{"formula": "La2Rh3PtP4", "sg": "C222", "case": "Au substituting for Rh (4-fold site), 1 in 9", "xc": "optB88-vdW", "density of states within about 0.4 eV of the Fermi energy [states/eV per atom]": 0.428}